lanthanum zirconate (La$_2$Zr$_2$O$_7$) (space group C2/m), Mn incorporated on the Zr sublattice by HSE06 -> double acceptor level (−1/−2) above E$_v$ 3.33 eV, double acceptor level (−1/−2) below E$_c$ 2.31 eV
LiAgBi2S4 (space group P2/m), S vacancy, site 2m at 0.24 0 0.75 by r2SCAN with HSE06 band edges (remark: further charges may be stable) -> transition level (+2/0) above E$_v$ 0.42 eV, transition level (+2/0) below E$_c$ 0.77 eV
Cd$_2$ZnTe$_3$ (space group Cc), vacant Zn site by HSE06 (remark: further charges may be stable) -> transition level (+2/0) above E$_v$ 0.09 eV, transition level (+2/0) below E$_c$ 1.67 eV, transition level (0/−2) above E$_v$ 0.45 eV, transition level (0/−2) below E$_c$ 1.32 eV
SrBi2O6 (space group P-31m), Sr on Bi's site by HSE06 -> triple donor level (+3/+2) above E$_v$ 1.46 eV, triple donor level (+3/+2) below E$_c$ 1.31 eV, double donor level (+2/+1) above E$_v$ 1.83 eV, double donor level (+2/+1) below E$_c$ 0.94 eV